* GeSb4Se7 (P-3m1): r2SCAN high-frequency dielectric constant ε∞ (r2SCAN) 23.45
* β-Ti2Se (201): r2SCAN surface energy σ 1.44 J/m^2
* LiSr2NH2 (Pnma): DD-r2SCANH with spin-orbit coupling calculated E_gap 3.01 eV
* WTi (Fd-3m): r2SCAN total magnetic moment per atom 0.42 μB/atom